Calculated properties

1. Ba3Ca4H12Br2 in P-6: HSE06 computed energy gap 4.09 eV
2. LiCd2AlTe4 in I-4: HSE06 computed energy gap 2.30 eV
3. Ce8BiTh3O24 in P2/m: r2SCAN computed energy gap 0.74 eV
4. TmAgS2 in Pnma: r2SCAN V/N 21.9 Å^3/atom